Task: estimate the r2SCAN molecular dynamics result for the recoil ejection of SiF3 from the surface of Si(110), with one H on each top Si atom, then modified (added HF: 3.2 per nm²) (kick along the outward normal to the group SiF3 as a whole, which has 1 Si-Si bond to the surface and whose Si lies 0.97 Å below the highest atom, 1.25 nm² cell at 0 K, one trajectory after a recoil of 5.712 eV).
Answer: local moment μ(SiF3) (within atomic spheres, t = 14.8 fs) 0.00 Bohr magnetons, local moment μ(SiF3) (within atomic spheres, t = 31.3 fs) 0.00 Bohr magnetons, local moment μ(SiF3) (within atomic spheres, t = 49.3 fs) 0.00 Bohr magnetons, local moment μ(SiF3) (within atomic spheres, t = 70.3 fs) 0.00 Bohr magnetons, local moment μ(SiF3) (within atomic spheres, t = 97.3 fs) 0.30 Bohr magnetons and local moment μ(SiF3) (within atomic spheres, t = 133.3 fs) 0.44 Bohr magnetons